{"compound": "ordered Hg₀.₂Cd₀.₈S", "space_group": "R3m, no. 160", "method": "hybrid DFT (HSE06)", "calculated electronic band gap [eV]": 1.50}
{"compound": "FeTe", "space_group": "Cmme", "method": "r2SCAN+rVV10", "calculated electronic band gap [eV]": 0.46}
{"compound": "B₄FeSc", "space_group": "Pbam, no. 55", "system": "N interstitial defect", "method": "DFT (r2SCAN)", "remark": "with the framework broken", "binding energy E_b of one inserted N atom [eV]": -1.71}
{"compound": "Tl2MoO4", "space_group": "C2", "method": "r2SCAN+rVV10", "crystallographic density D_x [g/cc]": 7.25, "energy relative to competing phases [meV/atom]": -75, "cohesion energy [eV per atom]": 4.84}
{"compound": "CrO₈Pt₂Ta", "space_group": "Immm, no. 71", "method": "r2SCAN+U", "crystallographic density D_x [g/cc]": 9.52, "energy relative to competing phases [meV/atom]": 19}
{"compound": "Au₂In₃La", "space_group": "C2/m, no. 12", "system": "(311̄) slab", "method": "DFT (r2SCAN)", "remark": "perhaps lowered by a distortion", "E_surf [J m⁻²]": 0.81}
{"compound": "CeScO3", "space_group": "Pnma", "system": "(100) surface", "method": "DFT (r2SCAN)", "remark": "on (100), next to Ce and O", "kinetic barrier to dissociation of surface-bound H₂ with the r2SCAN meta-GGA [eV]": 0.36, "energy barrier for dissociating gaseous H₂ on the surface (r²SCAN) [eV]": 0.174, "DFT-r2SCAN transition-state energy for bond cleavage in H₂ [eV]": 0.17}
{"compound": "Mn₃O₁₀Sr₄", "space_group": "Cmce, no. 64", "method": "a learned potential, on slabs that it relaxed and DFT didn't", "Wulff-averaged surface energy from slabs optimized by a machine learning interatomic potential without DFT relaxation [J m⁻²]": 1.10, "fractional contribution of the dominant facet family to the Wulff surface area, using MLFF-relaxed rather than DFT-relaxed slabs [%]": 28, "Wulff shape flatness (MLIP-relaxed slabs, no DFT relaxation)": 1.012, "elongation of the equilibrium crystal shape from slabs relaxed with a machine-learned potential rather than DFT": 1.02, "Wulff shape sphericity (MLIP-relaxed slabs, no DFT relaxation)": 0.92}
{"compound": "CaCd₂Te₃", "space_group": "Cc, no. 9", "method": "r2SCAN+rVV10", "mean atomic volume [Å³ per atom]": 37.5}
{"compound": "O₇SbSm₃", "space_group": "Cmcm, no. 63", "method": "DFT (PBEsol)", "crystallographic density D_x [g/cc]": 7.44}
{"compound": "La2W3O12", "space_group": "C2/c", "method": "DFT (r2SCAN)", "mean atomic volume [Å³ per atom]": 15.2}
{"compound": "O₅SiV₂", "space_group": "P1̄, no. 2", "method": "DFT (r2SCAN)", "bulk modulus B_0 [GPa]": 160}